CoCl2 (bulk) (R-3m), etch reaction CoCl2(s) + 2 C2H6(g) → Co(C2H5)2(g) + 2 HCl(g) | r²SCAN+rVV10 (remark: another spin state is close in energy) | overall energy of reaction per atom etched 6.10 eV
amorphous SiO2 with 4.1 OH/nm², FC6H4NH2 adsorbed, 1.45 nm² cell | transition-state theory on r²SCAN+rVV10 (remark: not checked against measurements; one patch of a glass that a learned potential made; the slab has a lower form) | activation energy for molecular desorption from the Arrhenius equation at 250 °C 1.05 eV | log10 A (s⁻¹), molecular desorption, 250 °C 18.4 | base-10 logarithm of the rate constant for desorption of the intact molecule in s⁻¹ at 150 °C 5.8 | base-10 logarithm of the rate constant for desorption of the intact molecule in s⁻¹ at 250 °C 8.2 | base-10 logarithm of the rate constant for desorption of the intact molecule in s⁻¹ at 350 °C 9.8 | base-10 logarithm of the rate constant for desorption of the intact molecule in s⁻¹ at 450 °C 11.0
Mo(C2H4)F5_ads on molybdenum (110) | r²SCAN+rVV10//rev-vdW-DF2 (remark: the same calculation in rev-vdW-DF2 missed its lab check; some starts fell apart, so it may be short-lived) | reaction energy to form it from solid molybdenum and gaseous CH4, HF and H2 -3.31 eV
iridium (Fm-3m, No. 225), in compression along [100], other stresses relaxed | RPBE (remark: not checked against measurements; in r2SCAN an instability sets in before the peak) | ideal compressive strength (first maximum of the true stress) 50.9 GPa | nominal compressive strain at the stress maximum 14 %